Calculated properties

When unstrained GaS (β, P63/mmc) is measured, the highest zone-centre phonon is 359.9 cm⁻¹ (298 K, A1g mode, Raman). vdW-DF-C09 predicts that β-GaS (P63/mmc) (+3% biaxial strain in the (0001) plane) (remark: without LO-TO splitting) has a top optical phonon of 344 cm-1.